Simulation summary

- Si(100)-(2×1), with one H on each dimer atom, etch step (*Si)SiF3 + F2(g) → *SiF + SiF4(g) (F2 breaking the last Si-Si back bond; once the site has reacted with 2 HF), 1.18 nm² cell: r2SCAN+rVV10 ZPE correction to the reaction energy (separated reactants → separated products) 0.06 eV